First-principles data

## Pb2Sn2MgCdSe6 [C2]
TPSS results
remark: doubtful: it includes the strain energy of another functional's geometry
mixing energy relative to PbSnCdSe3 and PbSnMgSe3 in the Imm2 structure: -0.910 meV per atom